Simulation summary

| formula | system | theory | remark | net electron transfer from layer 1 to the overlying layer 2 [×10¹² cm⁻²] | net electron transfer from layer 2 to the overlying layer 3 [×10¹² cm⁻²] |
|---|---|---|---|---|---|
| WS2/MoS2/WS2 trilayer with AbA BcB CaC stacking (bottom to top) | stacking listed bottom to top, anions in uppercase, layers strained to a common in-plane lattice constant | r2SCAN+rVV10 | not checked against measurements | 2.59 | 0.77 |